- monoclinic Ga₂O₃, Ir substituting for Ga, charge +1, spin 1/2, on the Ga site with 6 O at a mean 2.00 Å, about Cs symmetry, nucleus: Ga with 6 O at 1.92 to 2.10 Å, 3.1 Å from the atom with the most spin, mean of 2 alike: HSE06 ⁶⁹Ga quadrupole coupling constant 11.7 MHz, EFG asymmetry parameter η 0.14, N↑ − N↓ in the atom's Voronoi cell -0.001 electrons
- GaN, Tc substituting for Ga, charge +1, spin 1/2, about Cs symmetry, nucleus: Ga with 4 N at 1.93 to 1.99 Å, 3.21 Å from the atom with the most spin, mean of 2 alike: r2SCAN on HSE06 geometries ⁶⁹Ga quadrupole coupling constant 15.6 MHz, N↑ − N↓ in the atom's Voronoi cell 0.011 electrons